a single copper adatom on copper (111) with ruthenium on a quarter of the top-layer lattice sites was studied in transition-state theory on r²SCAN+rVV10 with PBEsol's prefactor (remark: not checked against measurements; the slab's magnetism may be an artefact; the added element's arrangement is assumed; only a scale, as the barrier is under 3 kT), where its per-path rate constant for hopping in the lowest-barrier direction at 100 °C equals 1.8e+11 s⁻¹, its per-path rate constant for hopping in the lowest-barrier direction at 250 °C equals 3.9e+11 s⁻¹ and its per-path rate constant for hopping in the lowest-barrier direction at 400 °C equals 5.8e+11 s⁻¹.
Within PBEsol ΔSCF on HSE06 geometries, an N atom (bonded to 3 Si at 1.73 to 1.86 Å; 3.0 Å from the defect's centre; 3.9 Å into the amorphous Si3N4 from the interface at the N face (000-1) of Al0.25Ga0.75N) at an N vacancy (charge +2; spin moment 1 μB; 1.8 Å into the amorphous Si3N4 from the interface at the N face (000-1) of Al0.25Ga0.75N) in a stack of Si3N4/Al0.25Ga0.75N structure with polar interfaces (remark: atoms' shifts narrowly missed their lab check; one small model of the interface; includes this model's interface dipole) is found to have a N 1s core-level shift in the initial-state approximation, relative to the average for atoms inside the Al0.25Ga0.75N in the absence of the defect of 0.75 eV and a final-state shift ΔE_fin(N 1s) relative to the defect-free Al0.25Ga0.75N interior mean of 0.39 eV.